r²SCAN+rVV10 predicts that a surface Al atom (bonded to 3 N, and to Cl of the adsorbate; 1.8 Å below the adsorbate-free surface's top heavy atom) beside intact adsorbed SiMe3Cl on AlN(0001), with three F for every four top Al atoms (coverage 1.00 per nm²) (remark: the slab has an unscreened polarization field; at best metastable, as a reacted form is lower; a bond of the surface opens) has a shortest bond length Al-N of 1.85 Å, a longest bond length Al-N of 1.90 Å and a bond length Al-Cl (to the adsorbate) of 2.33 Å.